{"formula": "Ti5N4", "sg": "I4/m", "xc": "r2SCAN", "D(E) averaged from about 0.2 eV below to about 0.2 eV above EF [states/eV per atom]": 0.537}
{"formula": "tetragonal MnMo", "sg": "P4/nmm, #129", "xc": "PBEsol", "remark": "not the ground state", "D(E) averaged from about 0.2 eV below to about 0.2 eV above EF [states/eV per atom]": 1.111, "mean Fermi speed [10⁵ m/s]": 2.806, "spin polarisation near the Fermi level [%]": 39.47, "largest on-site spin moment [Bohr magnetons]": 1.480}
{"formula": "rhombohedral Ta5Cr2", "sg": "R-3m, #166", "xc": "HSE06", "D(E) averaged from about 0.2 eV below to about 0.2 eV above EF [states/eV per atom]": 0.815}
{"formula": "orthorhombic Au2Ag6Bi", "sg": "Immm, #71", "case": "applied [100]–[001] shear of +2.25%", "xc": "MS-PBEl", "remark": "doubtful", "D(E) averaged from about 0.2 eV below to about 0.2 eV above EF [states/eV per atom]": 0.254}
{"formula": "hexagonal BaCd2", "sg": "P6/mmm, #191", "xc": "r2SCAN", "remark": "doubtful: it relaxed to a cell whose proportions differ from the given one's by over 8%", "D(E) averaged from about 0.2 eV below to about 0.2 eV above EF [states/eV per atom]": 0.860, "mean Fermi speed [10⁵ m/s]": 4.560}
{"formula": "tetragonal Ni4Rh5Cu", "sg": "P4/mmm, #123", "case": "with the lattice vectors of Ni4Pt5Cu", "xc": "PBEsol", "D(E) averaged from about 0.2 eV below to about 0.2 eV above EF [states/eV per atom]": 1.714}
{"formula": "tetragonal Mg3NbAu4", "sg": "P4/mmm, #123", "xc": "HISS", "D(E) averaged from about 0.2 eV below to about 0.2 eV above EF [states/eV per atom]": 0.340}
{"formula": "ScPtCuSn", "sg": "F-43m", "case": "on the lattice of ScPtCuGa", "xc": "r2SCAN", "D(E) averaged from about 0.2 eV below to about 0.2 eV above EF [states/eV per atom]": 0.286, "mean Fermi speed [10⁵ m/s]": 5.237}
{"formula": "trigonal Rh2In2Sn", "sg": "P-3m1, #164", "xc": "r2SCAN", "D(E) averaged from about 0.2 eV below to about 0.2 eV above EF [states/eV per atom]": 0.410, "Voigt–Reuss–Hill shear modulus [GPa]": 55.11, "Hill Young's modulus EH [GPa]": 145.6, "elastic stiffness c11 [GPa]": 205.9, "elastic stiffness c12 [GPa]": 103.0, "elastic stiffness c13 [GPa]": 95.14}
{"formula": "orthorhombic KTi2F7", "sg": "Cmmm, #65", "xc": "MGGAC", "D(E) averaged from about 0.2 eV below to about 0.2 eV above EF [states/eV per atom]": 0.440, "spin polarisation near the Fermi level [%]": 100, "largest on-site spin moment [Bohr magnetons]": 0.933}
{"formula": "tetragonal BaLaTi2N5", "sg": "P4/mmm, #123", "case": "uniaxially strained by +0.5% along [001]", "xc": "r2SCAN", "D(E) averaged from about 0.2 eV below to about 0.2 eV above EF [states/eV per atom]": 0.582, "strain energy [meV per atom]": 0.183, "uniaxial stress (tension positive) [GPa]": 0.979}
{"formula": "monoclinic Sc4SbTe4", "sg": "C2/m, #12", "case": "uniaxially strained by -2% along [001]", "xc": "r²SCAN+SOC", "D(E) averaged from about 0.2 eV below to about 0.2 eV above EF [states/eV per atom]": 0.322}
{"formula": "tetragonal TiAu4", "sg": "I4/m, #87", "case": "uniaxially strained by +3% along [110]", "xc": "r2SCAN", "D(E) averaged from about 0.2 eV below to about 0.2 eV above EF [states/eV per atom]": 0.565, "strain energy [meV per atom]": 3.394, "uniaxial stress (tension positive) [GPa]": 1.959}
{"formula": "tetragonal Fe2CoNi", "sg": "P4/mmm, #123", "xc": "r2SCAN", "D(E) averaged from about 0.2 eV below to about 0.2 eV above EF [states/eV per atom]": 0.967, "mean Fermi speed [10⁵ m/s]": 3.095, "spin polarisation near the Fermi level [%]": -70.80, "largest on-site spin moment [Bohr magnetons]": 2.998}
{"formula": "trigonal Ta3Zr2CN4", "sg": "P3m1, #156", "case": "with the lattice vectors of Ta3Nb2CN4", "xc": "PBEsol", "D(E) averaged from about 0.2 eV below to about 0.2 eV above EF [states/eV per atom]": 0.466}
{"formula": "tetragonal In", "sg": "I4/mmm, #139", "xc": "HSE12s", "D(E) averaged from about 0.2 eV below to about 0.2 eV above EF [states/eV per atom]": 0.419, "mean Fermi speed [10⁵ m/s]": 16.48}
{"formula": "MgLa2NiIn", "sg": "P4/mmm", "xc": "r2SCAN", "D(E) averaged from about 0.2 eV below to about 0.2 eV above EF [states/eV per atom]": 0.777}
{"formula": "trigonal ZrSnSe2Te2", "sg": "P-3m1, #164", "case": "+3% (0001) biaxial strain", "xc": "rev-vdW-DF2", "D(E) averaged from about 0.2 eV below to about 0.2 eV above EF [states/eV per atom]": 0.325, "strain energy [meV per atom]": 14.87, "avg. in-plane stress (+ = tension) [GPa]": 2.628}
{"formula": "tetragonal BaMgNi5P2", "sg": "P4/mmm, #123", "case": "uniaxially strained by +1% along [110], zero transverse strain", "xc": "mBEEF", "D(E) averaged from about 0.2 eV below to about 0.2 eV above EF [states/eV per atom]": 0.630}
{"formula": "MnCo2In3", "sg": "P4/mmm", "xc": "MS-B86bl", "D(E) averaged from about 0.2 eV below to about 0.2 eV above EF [states/eV per atom]": 0.581, "spin polarisation near the Fermi level [%]": -23.29, "largest on-site spin moment [Bohr magnetons]": 3.329}
{"formula": "monoclinic AgAu3In", "sg": "C2/c, #15", "xc": "LDA", "D(E) averaged from about 0.2 eV below to about 0.2 eV above EF [states/eV per atom]": 0.292}
{"formula": "orthorhombic CuPbMg2O4", "sg": "Pmm2, #25", "case": "with the lattice vectors of CdPbMg2O4", "xc": "rev-vdW-DF2", "D(E) averaged from about 0.2 eV below to about 0.2 eV above EF [states/eV per atom]": 0.204, "spin polarisation near the Fermi level [%]": 28.04, "largest on-site spin moment [Bohr magnetons]": 0.395}
{"formula": "LaCu2Ga2", "sg": "P4/nmm", "case": "on the lattice of LaRh2Ga2", "xc": "MS-B86bl", "D(E) averaged from about 0.2 eV below to about 0.2 eV above EF [states/eV per atom]": 0.626}
{"formula": "tetragonal ZrIr6Al", "sg": "P4/mmm, #123", "case": "uniaxially strained by +1% along [001]", "xc": "HSE06", "D(E) averaged from about 0.2 eV below to about 0.2 eV above EF [states/eV per atom]": 0.567, "strain energy [meV per atom]": 1.018, "uniaxial stress (tension positive) [GPa]": 2.474}